Calculated properties

an extra F atom in amorphous Ti37Al27C36, in one cell, at the highest saddle of the easiest endless path, with nearby atoms Al 1.80, Al 1.81, Al 2.67 Å away; DFT-r2SCAN (remark: a learned potential made the glass); imaginary vibrational frequency of F in the fixed host (lowest of three modes) 101 cm⁻¹; second-highest of the three vibrational frequencies of F in the frozen host 236 cm^-1; highest of the three normal-mode frequencies of fluorine in a rigid host 498 cm^-1